Computed values

r²SCAN+rVV10 run on short-circuited Ir(111)/Hf0.5Zr0.5O2(111)/Ir(111) capacitor with the film in the ferroelectric Pca2_1 phase, 6 cation planes thick, ordered alloy, fcc Ir strained to fit the film, abrupt single-domain model, polarization counted from cubic fluorite, with 1/2 O added and 1/2 H added for each outermost cation at its top interface, polarized toward the top interface, at the interface that the polarization points toward (remark: not checked against measurements; the film reconstructed here) finished: areal density of O-H bonds = 2.2 per nm², shortest length of O-H bonds = 1.00 Å, mean length of O-H bonds = 1.00 Å